First-principles data

| Compound | Space group | Method | Calculated band gap Eg [eV] |
|---|---|---|---|
| AgBiGe2Se6 | C2/c, No. 15 | r²SCAN+rVV10 | 0.74 |
| Fr2Se3 | Cmc21, No. 36 | HSE | 1.64 |